DFT results

Task: estimate the DFT-PBEsol result for Sr2CdPbTe4 (P2/m).
Answer: B_0 41 GPa

Q: What does DFT-PBEsol give for ordered Cs0.5Rb1.5AuBi (Pm, #6)?
A: The B_0 is 14 GPa.

Q: What does CHGNet 0.3.0+D3(BJ) (machine-learned potential) give for KLu2FeO6 (R-3, #148)?
A: The B_0 is 77 GPa.

Task: estimate the DFT-HSE06 result for TiNiGe (P-6m2, #187).
Answer: B_0 172 GPa

Q: What does PET-OMat-S (machine-learned potential) give for HfZr3Ni2 (P4mm)?
A: The B_0 is 117 GPa.

Task: estimate the DFT-PBEsol result for Sc4In2AsTe (Cmmm, #65).
Answer: B_0 67 GPa

Task: estimate the DFT (LDA) result for Pb2SBr2 (R-3m, #166).
Answer: B_0 32 GPa

Task: estimate the DFT-r2SCAN result for Sn3Ge3Se3STe2 (Cm, #8).
Answer: B_0 31 GPa